DFT results

formula  space group  theory  remark  D(E) averaged from about 0.2 eV below to about 0.2 eV above E_F [states/eV per atom]  maximum atom-resolved spin moment [μ_B]  maximum absolute local orbital moment [μ_B]
MnFe2Al  No. 225  PBEsol+SOC  not the ground state  1.753  1.872  0.069